Simulation summary

Crystal; Space group; Functional; Result
MgAg₆Ga₈ intermetallic; R3̄, rhombohedral; DFT-r2SCAN; "real part of the dielectric function at 633 nm -20; ε2 at 633 nm 27"
MgPt2O6; P-31m; DFT-r2SCAN; "shear elastic modulus 67.1 GPa; Young's modulus 174 GPa; Poisson ratio 0.30; calculated density 8.57 g/cm^3; hydrostatic bulk modulus 131 GPa; elastic anisotropy (universal index) 0.80"
Ca₃Fe₃(AsO₄)₄; P2₁/c, monoclinic; r²SCAN+U; "dNN(As–O) 1.66 angstrom; dNN(Fe–O) 2.00 angstrom; dNN(Ca–O) 2.28 angstrom"
lanthanum magnesium germanide (La₃Mg₂Ge₄); C2/m, monoclinic; DFT-r2SCAN; "unscreened Drude plasma frequency ħω_p 2.36 eV; unscreened plasma energy (minimum over polarisation directions) 1.61 eV; lowest plasmon excitation energy 13.43 eV; solar absorptance of an opaque sample 50 %; visible light transmittance of a 10 nm film 22 %; spectral extent of optical hyperbolicity 0.02 eV"